Calculated properties

HSE06 on r2SCAN geometries run on amorphous phase of InGaZnO4 (270 K/ps quench), Ga atom (neighbours O at 1.81, 1.83 and 1.84 Å; H at 1.62 Å; nearest metal Zn at 3.03 Å; 1.62 Å from the defect) at an O vacancy holding one H (charge +1; as H on metal; the missing O was bonded to 1 In, 1 Ga and 2 Zn; nearest metals Ga at 1.9 Å, Zn at 2.0 Å, In at 2.1 Å, Zn at 2.6 Å and Ga at 3.5 Å) (remark: such values missed their lab check; a learned potential made the glass) finished: quadrupole interaction constant C_Q of the ⁷¹Ga nucleus = -7.7 MHz, quadrupolar asymmetry = 0.76